Calculations on Al diffusion along the (11-23)[1-100] symmetric tilt grain boundary in hcp Ru with PBEsol (remark: the same calculation in r2SCAN missed its lab check) yield a segregation energy from its most stable site in bulk Ru (negative if bound) of -0.84 eV.